Computed values

formula  space group  measured  theory  result
TlNb6Te3S5  P-6  -  DFT-r2SCAN  average volume per atom 20.4 Å^3/atom
ilmenite-type NaNbO3  R-3  NaNbO3 (Pbcm): band gap 3.4 eV (photoconductivity)  GW (G0W0@r2SCAN)  theoretical band gap 6.31 eV
LuMn6Ge4Si2  P6/mmm  -  DFT-PBEsol  largest atom-resolved magnetic moment 1.77 μ_B; μ0M 0.69 T; magnitude of the spin polarization at the Fermi level 16 %; energetic preference for ferromagnetism over the lowest-lying alternative ordering 7 meV per magnetic atom
Rb2AgBiBr6  Fm-3m  -  DFT-HSE06  theoretical minimum direct band gap 3.22 eV